Calculated properties

With rev-vdW-DF2, we obtain for the band of the Hf-N stretch of N bonded to two C and Hf (mixed with the rock of CH3 bonded to N; symmetric N-C stretch of CH3 bonded to N; one mode per cell) at the reacting site after the step O-H* + HfCp(NMe2)3 → O-Hf(NMe2)3* + CpH on α-cristobalite SiO2(101) surface with 4.9 single silanol groups per nm² (1.6 nm² cell) (remark: not checked against measurements; the product may have lower forms) an infrared intensity I⊥ (per cell, field perpendicular to the surface plane) of 7.9 km/mol.
With r2SCAN+rVV10, we obtain for the band of the wag of H bonded to B and Mo (2 modes per cell) at the reacting site after the step BH3 → BH2* + H* on bare Mo(110) (1.1 nm² cell) (remark: not checked against measurements; the product may have lower forms) an infrared intensity I⊥ (per cell, field perpendicular to the surface plane) of 0.0 km/mol.
With PBEsol, we obtain for the band of the antisymmetric N-H stretch of weakly hydrogen-bonded NH2 bonded to Ga (one mode per cell) at the reacting site after the step N-H* + HfCl4 → N-HfCl3* + HCl on GaN(10-10) fully covered with Ga–NH2 and N–H groups (one adsorbate per top-layer Ga or N) (1.0 nm² cell) (remark: not checked against measurements; the product may have lower forms) an infrared intensity I⊥ (per cell, field perpendicular to the surface plane) of 0.0 km/mol.
Calculations on the band of the symmetric Mo-O stretch of O bonded to Mo (one mode per cell) at the reacting site after the step Si-H* + MoO2Cl2 → Si-MoO2Cl* + HCl on Si(110) with a full monolayer of H in on-top sites (1.3 nm² cell) with PBEsol (remark: not checked against measurements; another conformer than in r2SCAN+rVV10; a dipole slope is far from the other methods'; the product may have lower forms) yield an infrared intensity I⊥ (per cell, field perpendicular to the surface plane) of 14 km/mol.
Calculations on the band of the O-H stretch of hydrogen-bonded OH bonded to two Al (the higher in wavenumber of 2 such; one mode per cell) at the reacting site after the step O-H* + O-HfCl3* → (O)2HfCl2* + HCl (earlier: HfCl4 binds at O-H and loses Cl as HCl) on hydroxylated α-Al2O3(0001), with 15.3 bridging OH per nm² (1.4 nm² cell) with PBEsol (remark: not checked against measurements; the product may have lower forms) yield an infrared intensity I⊥ (per cell, field perpendicular to the surface plane) of 0.3 km/mol.
Calculations on the band of the antisymmetric deformation of CH3 bonded to Si (6 modes per cell) at the reacting site after the step Ge-H* + SiMe3(NMe2) → Ge-SiMe3* + HNMe2 on Ge(111) with a full monolayer of H in on-top sites (1.2 nm² cell) with PBEsol (remark: not checked against measurements; the product may have lower forms) yield an infrared intensity I⊥ (per cell, field perpendicular to the surface plane) of 5.1 km/mol.
Calculations on the band of the scissor of NH2 bonded to two Hf (2 modes per cell) at the reacting site after the step N-H* + HfCl4 → N-HfCl3* + HCl on aminated monoclinic HfO2(001), with 3.8 bridging NH2 and 3.8 bridging OH per nm² (1.1 nm² cell) with PBEsol (remark: not checked against measurements; the product may have lower forms) yield an infrared intensity I⊥ (per cell, field perpendicular to the surface plane) of 24 km/mol.
With rev-vdW-DF2, we obtain for the band of the Si-N stretch of NH2 bonded to Si (mixed with the motion of the slab's own bonds; the higher in wavenumber of 2 such; 2 modes per cell) at the reacting site after the step Ru(chd)(CO)3 → Ru(chd)(CO)2* + CO (chd = 1,3-cyclohexadiene) on β-Si3N4(0001) with 6.0 NH2/nm² and 6.0 NH/nm² (1.5 nm² cell) (remark: not checked against measurements; the product may have lower forms) an infrared intensity I⊥ (per cell, field perpendicular to the surface plane) of 18 km/mol.
Calculations on the band of the bend of IrH bonded to 9 Ir (the higher in wavenumber of 2 such; one mode per cell) at the reacting site after the step H2 → H* + H* (H2 dissociates at a bond to H) on bare (111)-oriented Ir (1.0 nm² cell) with r2SCAN+rVV10 (remark: not checked against measurements; the product may have lower forms) yield an infrared intensity I⊥ (per cell, field perpendicular to the surface plane) of 0.0 km/mol.
With r2SCAN+rVV10, we obtain for the band of the bend of CH bonded to two C and W (mixed with the C-N stretch of NH bonded to C and two W; the 2nd highest in wavenumber of 7 such; 2 modes per cell) at the reacting site after the step aniline → NHPh* + H* (aniline dissociates at a bond to H) on bare (110)-oriented W (1.1 nm² cell) (remark: not checked against measurements; the product may have lower forms) an infrared intensity I⊥ (per cell, field perpendicular to the surface plane) of 0.2 km/mol.
With r2SCAN+rVV10, we obtain for the band of the rock of CH3 bonded to two Rh (the higher in wavenumber of 2 such; one mode per cell) at the reacting site before the step Me* + H* → CH4 (earlier: CH4 dissociates at a bond to H) on bare (111)-oriented Rh (1.0 nm² cell) (remark: not checked against measurements) an infrared intensity I⊥ (per cell, field perpendicular to the surface plane) of 0.5 km/mol.
With PBEsol, we obtain for the band of the antisymmetric deformation of SiH3 bonded to O (one mode per cell) at the reacting site before the step O-H* + O-SiH3* → (O)2SiH2* + H2 (earlier: SiH3(NiPr2) binds at O-H and loses NiPr2 as HNiPr2) on a-InGaZnO4 (6.9 OH/nm²) (1.2 nm² cell) (remark: not checked against measurements; one small patch, and a learned potential made the glass; rough, from few k-points) a sum of the two in-plane components of the infrared intensity per cell of 160 km/mol.
With PBEsol, we obtain for the band of the C-H stretch of CH3 bonded to N (the higher in wavenumber of 2 such; one mode per cell) at the reacting site after the step SiMe3(NMe2) → SiMe3* + NMe2* on (2×2)-O/Ru(0001), 0.25 ML in hcp hollow sites (1.0 nm² cell) (remark: not checked against measurements; the product may have lower forms) an infrared intensity I⊥ (per cell, field perpendicular to the surface plane) of 12 km/mol.